Formula  System  Method  Remark  Principal ²⁷Al hyperfine value (smallest in size) [MHz]  Principal ²⁷Al hyperfine value (middle in size) [MHz]  Principal ²⁷Al hyperfine value (largest in size) [MHz]
theta-aluminum oxide  point defect N_O, charge +2, spin 1/2, on the O site with 3 Al at a mean 1.83 Å, about C1 symmetry, nucleus: Al with 5 O at 1.85 to 2.01 Å and 1 N at 2.08 Å, 2.08 Å from the atom with the most spin  HSE06  the isotropic part lacks core polarization  -11.5  -15.1  -15.5